Computed values

## hydroxylated wz-ZnO(0001) (5.6 μ-OH nm⁻²), surface Zn atom (bonded to 4 O; 1.1 Å below the adsorbate-free surface's top heavy atom) beside the adsorbed product of the step OH* + tBuOH → OtBu* + H2O, θ = 0.92 nm⁻²
PBEsol ΔSCF on r2SCAN+rVV10 geometries results
remark: the slab has an unscreened polarization field; the slab's own field lowers the top's lines by roughly 0.2 eV against the substrate's; its calibration, in a metal, may not carry over; the product may have lower forms
core-level Zn 2p3/2 binding energy (from the vacuum level of the adsorbate-free surface, calibrated to one measured line): 1024.44 eV